First-principles data

crystal  case  method  remark  result
amorphous Al$_2$O$_3$ surface with an OH density of 7.2 nm⁻²  reaction O-[C2H5]* + MoCl5 → O-MoCl4* + [C2H5]Cl at a full inhibitor layer of iodoethane (bound by EtI + H* → C2H5* + HI; 4.5 per nm²), less one molecule per cell,, lateral cell area: 1.11 nm²  optB88-vdW//r2SCAN+rVV10  not checked against measurements; one patch of a glass that a learned potential made; the slab has a lower form  transition-state level, with the zero of energy at the separated reactants 0.22 eV; surface reaction barrier starting from the adsorbed state 1.09 eV; reaction energy to the adsorbed products, relative to the separated reactants -2.11 eV; E(separated products) − E(separated reactants) -1.64 eV
pristine W(110)  reaction [C6H5N]H* + HfCp2Me2 → [C6H5N]Hf(C5H5)2Me* + CH4 (HfCp2Me2 = bis(cyclopentadienyl)dimethylhafnium) at a full inhibitor layer of aniline (bound by aniline → C6H6N* + ½ H2; 2.0 per nm²), lateral cell area: 1.48 nm²  rev-vdW-DF2//r2SCAN+rVV10  not checked against measurements  transition-state level, with the zero of energy at the separated reactants 0.14 eV; surface reaction barrier starting from the adsorbed state 0.96 eV; reaction energy to the adsorbed products, relative to the separated reactants -1.84 eV; E(separated products) − E(separated reactants) -1.64 eV
amorphous Si$_3$N$_4$ with surface densities of 4.3 NH$_2$ and 4.3 NH per nm²  reaction N-H* + HfCl4 → N-HfCl3* + HCl at a full inhibitor layer of hexafluoroacetylacetone (enol) (bound by Hhfac + NH2* → C5HO2F6* + NH3; 1.7 per nm²), less one molecule per cell,, lateral cell area: 1.16 nm²  ωB97M-V//r2SCAN+rVV10  not checked against measurements; an unconfirmed saddle; its edge-sharing tetrahedra may be unusually reactive; one patch of a glass that a learned potential made; the slab has a lower form  transition-state level, with the zero of energy at the separated reactants -0.74 eV; surface reaction barrier starting from the adsorbed state 1.35 eV; shift of the transition-state energy by the inhibitor, inhibited less uninhibited surface, each at its best site 0.58 eV
amorphous HfO$_2$ surface with an OH density of 6.7 nm⁻²  reaction [C4H4N]* + HfCl4 → Cl* + [C4H4N]HfCl3 at a full inhibitor layer of pyrrole (bound by pyrrole + OH* → C4H4N* + H2O; 3.3 per nm²), lateral cell area: 1.19 nm²  HSE06-D3(BJ)//r2SCAN+rVV10  not checked against measurements; from a constrained structure, not a true saddle; one patch of a glass that a learned potential made; the products lie above the transition state  transition-state level, with the zero of energy at the separated reactants -0.63 eV
amorphous SiO$_2$ surface with an OH density of 4.1 nm⁻²  reaction [C4H10O2Si]H* + MoO2Cl2 → [C4H10O2Si]MoO2Cl* + HCl at a full inhibitor layer of butyltrihydroxysilane (bound by Si(nBu)(OH)3 + H* → SiC4H11O2* + H2O; 2.8 per nm²), less one molecule per cell,, lateral cell area: 1.45 nm²  HSE06-D3(BJ)//r2SCAN+rVV10  not checked against measurements; an unconfirmed saddle; one patch of a glass that a learned potential made; the slab has a lower form  transition-state level, with the zero of energy at the separated reactants -0.31 eV; surface reaction barrier starting from the adsorbed state 0.72 eV
amorphous Ta$_2$O$_5$ surface with an OH density of 4.7 nm⁻²  reaction O-H* + MoO2Cl2 → O-MoOCl2(OH)* at a full inhibitor layer of aniline (bound by aniline + OH* → C6H6N* + H2O; 3.9 per nm²), less one molecule per cell,, lateral cell area: 1.27 nm²  rev-vdW-DF2//r2SCAN+rVV10  not checked against measurements; an unconfirmed saddle; one patch of a glass that a learned potential made; the slab has a lower form  transition-state level, with the zero of energy at the separated reactants 0.45 eV; surface reaction barrier starting from the adsorbed state 0.92 eV; shift of the transition-state energy by the inhibitor, inhibited less uninhibited surface, each at its best site 1.88 eV
amorphous TiO$_2$ surface with an OH density of 4.1 nm⁻²  reaction O-H* + HfCl4 → O-HfCl3* + HCl at a full inhibitor layer of trimethoxy(propyl)silane (bound by Si(nPr)(OMe)3 + H* → SiC5H13O2* + CH4O; 2.0 per nm²), lateral cell area: 1.46 nm²  HSE06-D3(BJ)//r2SCAN+rVV10  not checked against measurements; from a constrained structure, not a true saddle; one patch of a glass that a learned potential made; the top may be a constrained point on the way into the layer  transition-state level, with the zero of energy at the separated reactants -0.64 eV; shift of the transition-state energy by the inhibitor, inhibited less uninhibited surface, each at its best site 1.03 eV
pristine Cu(111)  reaction [C5H4N]* + Ru(EtCp)2 → EtCp* + [C5H4N]Ru(EtCp)* (Ru(EtCp)2 = bis(ethylcyclopentadienyl)ruthenium) at a full inhibitor layer of pyridine (bound by pyridine → C5H4N* + ½ H2; 4.7 per nm²), less one molecule per cell,, lateral cell area: 1.48 nm²  rev-vdW-DF2//r2SCAN+rVV10  not checked against measurements; from a constrained structure, not a true saddle  transition-state level, with the zero of energy at the separated reactants 4.20 eV; surface reaction barrier starting from the adsorbed state 4.99 eV
bare cubic TaN(100), distorted  reaction HfI4 → HfI3* + I*, lateral cell area: 1.54 nm²  RPBE//r2SCAN+rVV10  r2SCAN+rVV10 missed its lab check on barriers; a structure isn't fully relaxed; its electronic state is in doubt; the ideal slab's distortion is peculiar to this cell  transition-state level, with the zero of energy at the separated reactants -1.01 eV
bare TiN(100)  reaction Ru(tmm)(CO)3 → Ru(tmm)(CO)2* + CO* (Ru(tmm)(CO)3 = tricarbonyl(trimethylenemethane)ruthenium) at a full inhibitor layer of hexafluoroacetylacetone (enol) (bound by Hhfac → C5HO2F6* + ½ H2; 2.8 per nm²), 1.78 nm² cell  rev-vdW-DF2//r2SCAN+rVV10  not checked against measurements; from a constrained structure, not a true saddle; its electronic state is in doubt  transition-state level, with the zero of energy at the separated reactants 3.75 eV; surface reaction barrier starting from the adsorbed state 4.11 eV; shift of the transition-state energy by the inhibitor, inhibited less uninhibited surface, each at its best site 4.05 eV
pristine Ru(0001)  reaction Ru(tmm)(CO)3 → Ru(tmm)(CO)3* (between the inhibitors; Ru(tmm)(CO)3 = tricarbonyl(trimethylenemethane)ruthenium) at a full inhibitor layer of ethanol (bound by EtOH → C2H5O* + ½ H2; 5.7 per nm²), less one molecule per cell,, lateral cell area: 1.57 nm²  r2SCAN+rVV10  not checked against measurements; the inhibitors move aside, over an unknown barrier; the top may be a constrained point on the way into the layer  transition-state level, with the zero of energy at the separated reactants 0.12 eV; surface reaction barrier starting from the adsorbed state 0.54 eV
pristine Mo(110)  reaction Mo(CO)6 → Mo(CO)5* + CO* at a full inhibitor layer of butyl(dimethylamino)dimethylsilane (bound by SiMe2(nBu)(NMe2) → SiC8H20N* + ½ H2; 2.0 per nm²), less one molecule per cell,, lateral cell area: 1.54 nm²  rev-vdW-DF2//r2SCAN+rVV10  not checked against measurements  transition-state level, with the zero of energy at the separated reactants -4.59 eV; shift of the transition-state energy by the inhibitor, inhibited less uninhibited surface, each at its best site 0.04 eV; reaction energy to the adsorbed products, relative to the separated reactants -4.86 eV